Simulation summary

With DFT (PBEsol), we obtain for a (100)-oriented surface of tetragonal BaAl2Sn2 in I4/mmm (9.3 Å film) a work function of 3.92 eV.

With DFT (r2SCAN), we obtain for a (11-20)-oriented surface of rhombohedral FeCoPtNi in R3m (6.5 Å film) a work function of 4.51 eV.